Computed values

A (110) slab of Mo-Pt compound MoPt3 in Pmmm (4.5 Å film) was studied in MACE-MPA-0 (machine-learned potential), where its surface energy equals 1.8 J/m². Within SCAN+rVV10, the (010) surface of Pb3SnS4 in P21/m (8.3 Å film) (remark: doubtful: it includes the strain energy of another functional's geometry) is found to have a surface energy of 0.3 J/m². A (110) slab of chromium iron silicide (CrFeSi) in F-43m (5.6 Å film) was studied in r2SCAN+SOC (remark: doubtful), where its surface energy equals 2.6 J/m². A (110) slab of Y-Zr-Ru compound YZr4Ru5 in P4/mmm (6.9 Å film) was studied in r²SCAN, where its surface energy equals 2.3 J/m². A (100) slab of strontium silver germanide (SrAg4Ge2) in Cmmm (11.0 Å film) was studied in r²SCAN, where its surface energy equals 1.0 J/m². Within DFT-LDA, a (100) slab of AlB2As3 in I-4m2 (7.1 Å film) (remark: doubtful: it includes the strain energy of another functional's geometry) is found to have a surface energy of 1.1 J/m². A (11-20) slab of Rh-Co-Al compound Rh2CoAl in P3m1 (4.0 Å film) was studied in MACE-MPA-0 (machine-learned potential), where its surface energy equals 1.9 J/m². The (100) surface of Rb2KTcO4 in I-4 (6.3 Å film) was studied in GGA-PBEsol, where its surface energy equals 0.2 J/m².